the Boltzmann equation for a metal (r²SCAN, scaled by Ziman's formula, with PBEsol's spin-orbit correction) run on Ta4Nb4Re in C2/m, spin-orbit: if heavy finished: electrical resistivity due to phonon scattering at 77 K in the Ziman approximation, using r2SCAN with any correction for spin-orbit interaction = 4.99 uOhm cm
DFT (r2SCAN) run on O4PtV in I41md, No. 109 finished: magnetic moment per atom = 0.00 μ_B/atom
Boltzmann equation in r²SCAN+U run on Ni4Ta2O9 in P-3c1 (remark: without scattering by spins) finished: ratio of maximum to minimum directional lattice thermal conductivity at 300 K from the Boltzmann transport equation with r2SCAN+U = 1.00, r2SCAN+U BTE phonon thermal conductivity κph in the direction of poorest heat conduction at 300 K = 8.18 W m⁻¹ K⁻¹, orientation-averaged phonon thermal conductivity at T = 300 K from r²SCAN+U Boltzmann transport calculations = 8.19 W m⁻¹ K⁻¹, orientationally averaged lattice contribution to the thermal conductivity for a crystallite size of 20 nm at 300 K (DFT+U, r2SCAN functional) = 2.5 W m⁻¹ K⁻¹
r²SCAN+rVV10 run on CN2Y6 (40-1) in C2/m, No. 12 finished: work function φ = 3.14 eV
isotropic Eliashberg theory in r²SCAN run on As4Ti3Zr in P3m1, No. 156 finished: superconducting critical temperature Tc (isotropic Migdal–Eliashberg, r2SCAN, with any spin–orbit coupling correction) = 0.0 K
DFT (r2SCAN) run on Nb4Ru (010) in C2/m, No. 12 finished: surface energy γ = 2.43 J/m2
r²SCAN+U with the gap of VASP's G0W0@r²SCAN, with independent particles run on F5FeNa2 in C2/c, No. 15, gap: G0W0, wavelength: 193, period: 100, width: 30, height: 150 finished: n_film(193 nm) = 1.54, imaginary part of the film's refractive index at 193 nm = 0.00
r²SCAN+rVV10 run on PbSiTe2 (010) in Pm, No. 6 finished: surface energy γ = 0.32 J/m2
phonons alone in r²SCAN, at 300 K run on NbPd2Te3 in P21/m, No. 11 finished: electron MFP at 300 K from r²SCAN = 3.3 nm
r²SCANh run on pyrochlore Nd2O7Sn2 (remark: 4f levels left out) finished: calculated energy band gap = 4.45 eV [experimental value: band gap 3.5 eV (pyrochlore)]
DFT (r2SCAN) run on Bi4GdO8 in Cm, No. 8 finished: mass density = 8.75 g/cm³, ΔE vs. competing phases = 111 meV per atom, cohesion energy = 4.38 eV atom⁻¹, density of states at the Fermi level = 0.05 per eV per atom
DFT (r2SCAN) run on Fe6Ga6Zr in Immm, No. 71 finished: modulus of rigidity = 77 GPa, elastic modulus (E) = 195 GPa
r²SCAN with the gap of HSE06, with independent particles run on double perovskite Ba2CaO6Te finished: imaginary part of the film's refractive index at 532 nm = 0.00, n_film(532 nm) = 1.91
r²SCAN+rVV10 run on Bi4STe5 (10-17) in R-3m, No. 166 finished: surface energy γ = 0.47 J/m2
hybrid DFT (HSE06) run on Ca2OS in Pmmn finished: cell volume per atom = 19.2 A^3/atom
r²SCAN, at 300 K with vibrations run on Ag2S3Si in P21/c, No. 14 finished: V(300 K) from r2SCAN with phonon contributions = 21.89 A^3/atom
rev-vdW-DF2 run on Br6CuS2 in P-1, No. 2 finished: ΔHf = -0.09 eV atom⁻¹
HSE06, with r²SCAN's spin-orbit correction run on CdMgP4Sn2 in I-4, No. 82 finished: calculated energy gap of the photodiode's absorbing layer = 1.66 eV
Boltzmann equation in r²SCAN+U, with Mg's mass set to 40.1 run on Mg2O3V in P-3m1, No. 164, temperature: 300, mass of: Mg, mass: 40.1 finished: r2SCAN+U BTE mode-averaged phonon linewidth normalized by frequency at 300 K with mass substitution on one element = 0.89 %, fraction of κL due to wave-like tunneling at 300 K from the r2SCAN+U Boltzmann transport equation with one element's atomic mass altered = 0.97 %, relative contribution of four-phonon processes to the scattering of heat-carrying modes at 300 K, from the r²SCAN+U Boltzmann transport equation with the atomic mass of one element modified = 4.6 %, Λ50 at 300 K (phonon BTE, r2SCAN+U, mass of one element changed) = 46.3 nm
r²SCAN+rVV10 run on KGdThTe6 in Amm2 finished: ΔHf = -1.21 eV atom⁻¹
DFT (r2SCAN) run on Cl6Cs2LiTb (331) in Fm-3m, No. 225 finished: surface energy γ = 0.24 J/m2
r²SCAN+U run on FO3V2 in Cmcm, No. 63 finished: compression modulus = 143 GPa
DFT (r2SCAN) run on CuKSe4Tb2 (131) in Cmcm, No. 63 finished: surface energy γ = 0.54 J/m2
r²SCAN+rVV10 with independent particles and HSE06's gap, at 589 nm run on LiNbRb2Se4 in Fddd, No. 70 finished: double refraction at 589 nm (if that is longer than the direct-gap wavelength) = 0.140, index of refraction at λ = 589 nm (if hν is below the direct bandgap) = 2.38
DFT (r2SCAN) run on Th2In in I4/mcm, (001) surface finished: surface energy γ = 1.19 J/m2
DFT (r2SCAN) run on Sr3Ni4In4 in I-43m finished: photon-energy span of the hyperbolic band = 0.00 eV, CIELAB chroma = 7, L* value = 77.6, a* value = -2, CIELAB b* = 7, smallest eigenvalue of the plasma frequency tensor = 2.65 eV
r²SCAN+rVV10 run on GeIn2Li2S6 (110) in Cc, No. 9 finished: surface energy γ = 0.45 J/m2
r²SCAN+rVV10 run on O7P4S (011) in P-1, No. 2 finished: surface energy γ = 0.20 J/m2
r²SCAN with the coupling to phonons run on YZrN2 in R-3m finished: linear specific heat coefficient γel (r2SCAN, incl. any SOC correction) = 3.20 mJ/(mol K²)
r²SCAN with the gap of HSE06, with independent particles run on Mg3MoO6 in R3, No. 146 finished: max. principal optical refractive index extrapolated to zero photon energy = 2.12, effective single-oscillator energy = 6.9 eV
DFT (r2SCAN) run on AlAsGa2Se3 (10-1) in P1, No. 1 finished: surface energy γ = 0.61 J/m2
DFT (r2SCAN) run on Ga2MgZn in Pnma, No. 62 finished: magnetic moment per atom = 0.00 μ_B/atom